Calculated properties

- W2NiO6 (P42/mnm, No. 136): r²SCAN bulk elastic modulus 235 GPa
- ScRhTe (P63mc), (20-23) surface: r²SCAN specific surface energy 0.89 J m-2
- Cs2PtTe2 (Cmmm): r²SCAN+rVV10 total magnetic moment per atom 0.00 Bohr magnetons per atom
- BeCN2 (P63cm): r²SCAN mean surface energy of the equilibrium morphology 1.09 J m-2, Wulff area ratio A_{hkl}/A_total for the dominant form 53 %, particle flatness (Wulff model) 1, formation energy at a particle size of 5 nm -0.521 eV/atom
- GdLi31PO8Cl15 (P4mm, No. 99): r²SCAN ΔEf -1.96 eV/atom
- SrY2ZrN4 (Cmmm): r²SCAN shear modulus G 122 GPa, modulus of elasticity 294 GPa
- Ni6InTe (P-6m2): r²SCAN+rVV10 (remark: the magnetic order is undecided) maximum local magnetic moment 0.08 Bohr magnetons, saturation magnetisation μ_0M_s 0.03 T, absolute DOS spin polarization at EF 2 %, energetic preference for ferromagnetism over the lowest-lying alternative ordering 0.2 meV per magnetic atom
- In5Rh6Na (C2/m, No. 12): r²SCAN average volume per atom 16.4 A^3/atom
- Be4Si3BC3N (P3m1), interstitial H: r²SCAN, against HSE06's band edges position of the defect's donor level below E_CBM 0.74 eV, EA − EV 0.30 eV, distance of the deepest charge transition level from the closer band edge 0.30 eV, ΔE_form(H_i, q = +1) at the VBM 2.24 eV
- NaSi2As3 (P42/nmc, No. 137): r²SCAN total magnetic moment per atom 0.00 Bohr magnetons per atom
- Ta5ZrC5(20-1) slab (C2/m, No. 12): r²SCAN specific surface energy 2.03 J m-2
- BaW2O6 (C2/m): r²SCAN+U ρ_calc 7.08 g/cm^3
- TaHf2C2Te (P63/mmc, No. 194): r²SCAN shear modulus G 111 GPa, modulus of elasticity 278 GPa
- YTlSe2 (I4/mcm, No. 140): HSE06+D3 calculated Eg (direct) 1.64 eV, calculated E_gap with SO coupling 1.03 eV, ρ_calc 6.85 g/cm^3, E_hull (compound itself excluded from the hull) 262 meV atom⁻¹ [lab value: YTlSe2 (monoclinic): density = 6.34 g/cm³ (X-ray)]
- Li3Zr6O2 (P-3m1): a learned potential, on slabs that it relaxed and DFT didn't mean surface energy γ of the equilibrium morphology (slabs relaxed by ML force field, not by DFT) 0.75 J m-2, area fraction of the dominant facet family in the Wulff shape (MLIP-relaxed slabs, no DFT relaxation) 66 %, flatness of the Wulff construction from slabs optimized with a machine-learned interatomic potential and not with DFT 3.7, elongation of the Wulff construction from slabs optimized with a machine learning interatomic potential but not with DFT 1, sphericity of the equilibrium crystal shape from slabs relaxed with a machine-learning potential rather than DFT 0.69
- Ti33Ge2Si13 (F222, No. 22): r²SCAN calculated band gap 0.00 eV